Calculations on the SiTe₂ bilayer with r²SCAN+rVV10 (remark: this method failed a lab check: work of separation) yield a work of separation of 0.297 J/m².
With r²SCAN+rVV10, we obtain for trigonal silicon nitride (10-10) on cubic germanium(110) a work of separation of 1.82 J/m², a shortest distance across of 1.88 Å and an interface dipole of -0.11 eV.
Calculations on cubic cadmium selenide (110) on cubic indium phosphide (110) with r²SCAN+rVV10 yield a work of separation of 1.30 J/m², a shortest distance across of 2.51 Å and an interface dipole of 0.08 eV.
Calculations on tetragonal zirconium monosulfide (001) on tetragonal tantalum dioxide (110) with r²SCAN+rVV10 yield a work of separation of 0.98 J/m² and a shortest distance across of 2.11 Å.
Calculations on cubic ruthenium aluminide (110) on orthorhombic barium zinc fluoride (010) with r²SCAN+rVV10 (remark: this method failed a lab check: work of separation) yield a work of separation of 0.55 J/m².
With r²SCAN+rVV10, we obtain for scheelite-type CaZnF₄(001) on rhombohedral indium fluoride (10-14) a work of separation of 1.36 J/m², a shortest distance across of 2.10 Å and an interface dipole of -1.79 eV.
Calculations on P21/m V2O5(001) on P-3m1 Li2CeP2(0001) with r²SCAN+rVV10 yield a work of separation of 1.16 J/m², a shortest distance across of 1.62 Å and an interface dipole of 3.93 eV.
Calculations on orthorhombic ruthenium diantimonide (101) on tetragonal iron(II) fluoride (110) with r²SCAN+rVV10 yield a work of separation of 0.91 J/m², a shortest distance across of 2.30 Å and an interface dipole of -0.06 eV.
Calculations on cubic cadmium sulfide (110) on antiperovskite potassium auride oxide (110) with r²SCAN+rVV10 yield a work of separation of 0.57 J/m², a shortest distance across of 2.08 Å and an interface dipole of 2.91 eV.
With r²SCAN+rVV10, we obtain for hexagonal magnesium diboride (10-11) on perovskite yttrium scandate (100) (remark: this method failed a lab check: work of separation) a work of separation of 1.62 J/m².
Calculations on hexagonal lanthanum(0001) on monoclinic magnesium metagermanate (11-1) with r²SCAN+rVV10 (remark: this method failed a lab check: work of separation) yield a work of separation of 2.40 J/m².
Calculations on cubic germanium(110) on cubic cadmium sulfide (110) with r²SCAN+rVV10 yield a work of separation of 1.48 J/m², a shortest distance across of 2.35 Å and an interface dipole of -0.03 eV.
With r²SCAN+rVV10, we obtain for a film of nickel monoaluminide (110) on rock salt-type lithium fluoride (001) (remark: this method failed a lab check: a work of adhesion's change between two substrates) a work of separation of 0.31 J/m², a work of adhesion (at most twice the metal's surface energy) of 0.31 J/m² and a contact angle of 148 degrees.
Calculations on I4/m Ti5Te4(100) on Pca21 HfO2(110) with r²SCAN+rVV10 (remark: this method failed a lab check: work of separation) yield a work of separation of 0.75 J/m².
Calculations on cubic scandium monoselenide (100) on tetragonal MnIr(112) with r²SCAN+rVV10 yield a work of separation of 2.65 J/m², a shortest distance across of 2.48 Å and a contact potential of -1.36 eV.
With r²SCAN+rVV10, we obtain for Pna21 BeSiN2(010) on R-3m RbLaSe2(0001) a work of separation of 0.19 J/m², a shortest distance across of 3.16 Å and an interface dipole of 0.59 eV.
With r²SCAN+rVV10, we obtain for β-W(100) on rock-salt terbium nitride (100) (remark: this method failed a lab check: work of separation) a work of separation of 3.63 J/m².
With r²SCAN+rVV10, we obtain for orthorhombic calcium orthostannate (101) on cubic lanthanum aluminate (110) a work of separation of 1.40 J/m², a shortest distance across of 1.82 Å and an interface dipole of -1.12 eV.
With r²SCAN+rVV10, we obtain for Fm-3m CaS(100) on Fm-3m Rb2SnCl6(110) a work of separation of 0.15 J/m², a shortest distance across of 3.10 Å and an interface dipole of 0.16 eV.
Calculations on a film of titanium nitride (001) on Ru-terminated caesium chloride-type ruthenium monosilicide (111) with r²SCAN+rVV10 yield a work of separation of 2.60 J/m², a work of adhesion (at most twice the metal's surface energy) of 2.60 J/m² and a spacing of 1.80 Å.
Calculations on a film of osmium(0001) on δ-MoN-type molybdenum mononitride (10−11) with r²SCAN+rVV10 yield a work of separation of 4.66 J/m², a work of adhesion (at most twice the metal's surface energy) of 4.66 J/m², a contact angle of 74 degrees and a spacing of 1.94 Å.
With r²SCAN+rVV10, we obtain for cubic ruthenium monosilicide (110) on cubic gallium phosphide (110) a work of separation of 1.89 J/m², a shortest distance across of 2.29 Å and an interface dipole of 0.75 eV.
With r²SCAN+rVV10, we obtain for orthorhombic KAs(010) on cubic indium phosphide (110) a work of separation of 0.50 J/m², a shortest distance across of 2.78 Å and an interface dipole of -2.33 eV.
With r²SCAN+rVV10, we obtain for L12 VRh₃(100) on trigonal silicon nitride (10-10) (remark: this method failed a lab check: work of separation) a work of separation of 3.75 J/m².